r2SCAN gives Ho3Te2 [Pnma] (remark: +1.63 eV on another face) an adsorption energy of H less that of CO by r2SCAN of 2.31 eV.

r2SCAN predicts that a neutral O-site vacancy in Ra4Sn4O11 [Amm2] has a change of the net moment by a vacancy of 0.00 μB.

G0W0 with spin-orbit coupling predicts that Sc2Zr5O13 [R3] has a calculated band gap of 5.87 eV.

r2SCAN predicts that Sr-hardystonite (Sr2ZnSi2O7) has an electronic permittivity by r2SCAN of 2.83.

r2SCAN predicts that ZrTi2N [Cmcm] (spin-unpolarized) has an energy of formation of -1.01 eV per atom.

HSE06 predicts that Hf3SiO8 [I-42m] has a calculated band gap of 6.33 eV.

r2SCAN predicts that a (0001) slab of BaSr2(PO4)2 [R-3m] has an ionization potential of 5.04 eV.

r2SCAN predicts that Na7Ti16O32 [Pm] has a volume of 10.6 Å³ per atom.

r2SCAN+D4 predicts that AsSe2 [C2/m] has a volume of 25.1 Å³ per atom.

r2SCAN predicts that Hf3PdC [Cmcm] has an energy of formation of -0.76 eV per atom.

r2SCAN+rVV10 gives Na2UTe2O10 [C2/m] a density of 5.70 g/cm³, an energy above competing phases of 5 meV/atom and a cohesive energy of 4.73 eV/atom.

r2SCAN predicts that Sr4ZrRu3O12 [C2/m] has an energy of formation of -2.41 eV per atom.

HSE06 gives YInSe3 [I4_1/amd] an energy of formation of -1.35 eV per atom.

r2SCAN+rVV10 predicts that the (10-11) surface of HgIn2Te [R-3m] has a work function of 4.14 eV.

r2SCAN predicts that a (015) slab of V5InC2 [Immm] has a surface energy of 2.25 J/m².

r2SCAN gives the (102) surface of SrPdAl6 [P4/mmm] a surface energy of 1.07 J/m².